compound; case; functional; remark; lower bound on log10(r_uptake on Ru(0001) / r_uptake on TiO2) at 150 °C; lower bound on log10(r_uptake on Ru(0001) / r_uptake on TiO2) at 250 °C; lower bound on log10(r_uptake on Ru(0001) / r_uptake on TiO2) at 350 °C; upper bound for the uptake rate on Ru(0001) relative to that on TiO2, as log10, at 150 °C; upper bound for the uptake rate on Ru(0001) relative to that on TiO2, as log10, at 250 °C; upper bound for the uptake rate on Ru(0001) relative to that on TiO2, as log10, at 350 °C
pristine Ru(0001) compared to a-TiO2 with a surface OH density of 4.1 per nm²; initial uptake of tricarbonyl(1,3-cyclohexadiene)ruthenium with no inhibitor, 10 Pa precursor partial pressure; transition-state theory on r2SCAN+rVV10 (no better than guessing on published processes); "this method missed its lab check on sticking probabilities; first steps on ideal surfaces, not a film's selectivity; one patch of a glass that a learned potential made; the limits are for a further step that takes 1 s or no time; this approach missed its lab check on selectivity; uptake on Ru(0001) may be too high"; 6.2; 6.2; 6.2; 9.4; 11.4; 11.6